PtSnTe3S (P3m1) by LDA (remark: doubtful: it relaxed to a cell whose proportions differ from the given one's by over 8%) → density of states within about 0.2 eV of the Fermi level 0.457 states/eV per atom
Pb4SbBiO (I4mm) by AM05 → density of states within about 0.2 eV of the Fermi level 0.223 states/eV per atom
Zr2Co2NiIr (C2/m) by HISS → density of states within about 0.2 eV of the Fermi level 0.698 states/eV per atom
W4Mo3 (R-3m) by PBEsol → density of states within about 0.2 eV of the Fermi level 0.505 states/eV per atom, shear modulus (Hill average) 146.6 GPa, Young's modulus (Hill average) 379.3 GPa, elastic constant C11 493.9 GPa, elastic constant C12 202.8 GPa, elastic constant C13 218.1 GPa
Ta2CrRu (P4/mmm) by optB88-vdW → density of states within about 0.2 eV of the Fermi level 0.377 states/eV per atom, mean Fermi velocity 3.827 10⁵ m/s
CoPdSn2 (P-3m1) by HSE03+SOC → density of states within about 0.2 eV of the Fermi level 0.434 states/eV per atom, mean Fermi velocity 8.209 10⁵ m/s
Ti3Se2 (I4/mmm) by HISS → density of states within about 0.2 eV of the Fermi level 0.279 states/eV per atom
MgRh5 (R32), under biaxial strain of -1.2% in the (0001) plane by HSE12s → density of states within about 0.2 eV of the Fermi level 0.945 states/eV per atom, energy relative to the unstrained cell 5.950 meV/atom, mean in-plane stress, positive in tension -5.541 GPa
Nb2V3Fe (R-3m), +3% equibiaxial strain in (0001), other strain components zero by LDA → density of states within about 0.2 eV of the Fermi level 1.039 states/eV per atom
Pt6AuAs (Fm-3m), on the lattice of Pt6AuSb by AM05 → density of states within about 0.2 eV of the Fermi level 1.017 states/eV per atom
discandium carbide (R-3m) by PBEsol → density of states within about 0.2 eV of the Fermi level 0.849 states/eV per atom, mean Fermi velocity 1.899 10⁵ m/s, Drude plasma energy (mean over directions) 2.350 eV, Drude plasma energy (in the basal plane) 2.772 eV, Drude plasma energy (along c) 1.095 eV, resistivity times mean free path, ρλ (mean over directions) 18.09 10⁻¹⁶ Ω m²
TiNbCN (P4mm) by LDA → density of states within about 0.2 eV of the Fermi level 0.417 states/eV per atom